Calculated properties

Within RPBE on r2SCAN geometries, substitutional Ge on the Cu site in amorphous Cu50Ta50 (mean over sites) (remark: not checked against measurements; a learned potential made the glass; only 1 site gave a value; sites were chosen for an easy hop of the host's atom) is found to have a defect-pair binding energy with a neighbouring V_Cu (positive: attractive, negative: repulsive) of 0.12 eV and an activation barrier for a jump into an adjacent vacant Cu site of 1.35 eV.
Within r²SCAN, substitutional Y on the Cu site in amorphous Cu50Ta50 (mean over sites) (remark: not checked against measurements; a learned potential made the glass; some hops differ from the host atom's; only 2 sites gave a value; sites were chosen for an easy hop of the host's atom) is found to have a defect-pair binding energy with a neighbouring V_Cu (positive: attractive, negative: repulsive) of 0.93 eV.